Crystal; Symmetry; Functional; Remark; Conduction-band effective mass [m₀]
Al2 Ba1 Se4; Cccm; r²SCAN+D3(BJ); -; 0.53
N2 S2 Sr5; C2/m; PBEsol; -; 0.28
Sr2B4SnPbS12; P-1; PBEsol; doubtful; 0.85
lanthanum scandate; P-6m2; LDA; -; 0.52